An yttrium-for-silicon substitution in Ni3Si (#221) was studied in PBEsol on r2SCAN geometries (remark: not checked against measurements), where its defect formation energy of dissolved Y, chemical potentials fixed by bulk Y and bulk Si equals 2.28 eV.
A hafnium-for-zirconium substitution in ZrN (#225) (chemical potentials bounded by the elemental phases or spontaneous vacancy formation, competing compounds not considered) was studied in RPBE on r2SCAN geometries (remark: not checked against measurements), where its dissolution energy of Hf from bulk Hf (Zr-rich) equals -0.33 eV and its dissolution energy of Hf from bulk Hf (N-rich) equals -2.30 eV.